Calculated properties

At the HSE level, AgBr4Ir (space group C2/m) shows a calculated bandgap energy of 1.87 eV.
At the HSE level, C14H18Cl2N2Pd (space group P-1) shows a calculated min. direct gap of 4.17 eV and a calculated Eg^SOC of 4.05 eV.
According to r2SCAN+rVV10, ErGdH2I4 (space group P-6m2) has a me* (DOS) of 25 m_e, an effective density of states in the conduction band at room temperature of 3.2e+21 per cm³, a CB1–CB2 separation within the CBM spin channel of 0.00 eV, a hole mass of 1.3 m_e, a hole density-of-states effective mass of 2.1 m_e and an effective density of states for holes at room temperature of 7.9e+19 per cm³.
According to r²SCAN, AsBeCuO4 (space group I-4) has a Cu 3d electron count per atom (filled states) of 9.8, a copper 3d band centre (filled states only, valence band top at zero) of -0.67 eV, an As 4s electron count per atom (filled states) of 0.6, an arsenic 4s band centre (filled states only, valence band top at zero) of -12.11 eV, an As 4p electron count per atom (filled states) of 1.2 and an arsenic 4p band centre (filled states only, valence band top at zero) of -8.34 eV.
According to r2SCAN+rVV10 shifted to the HSE06 gap, Y4Te3S4 (space group C2/m) has an index of refraction along b at a wavelength of 589 nm of 2.83, an index of refraction at 50° to the a-axis for a wavelength of 589 nm of 2.95 and a principal index of refraction at λ = 589 nm with vibration direction 37° from c of 4.20.
At the HSE level, AlClPo (space group Pnnm) shows a calculated bandgap energy of 3.03 eV.
At the r²SCAN level, MgSc2Zn (space group P4/mmm) shows an Im ε_inter at ħω = 0.5 eV of 62, an Im ε_inter at ħω = 0.75 eV of 32, an Im ε_inter at ħω = 1 eV of 41, an Im ε_inter at ħω = 1.25 eV of 26, an Im ε_inter at ħω = 1.5 eV of 22 and an Im ε_inter at ħω = 2 eV of 15.
At the r²SCAN level, Hf2Ni3P3 (space group Pnma) shows an unscreened plasma frequency of 2.40 eV, a square root of the mean-square Fermi velocity of 2.70 ×10⁵ m/s, a ρ0 × λ of 24.7 ×10⁻¹⁶ Ω m², a minimum plasma frequency of 2.15 eV, a maximum plasma energy ħω_p of 2.70 eV and a ρ × λ (best axis) of 19.8 ×10⁻¹⁶ Ω m².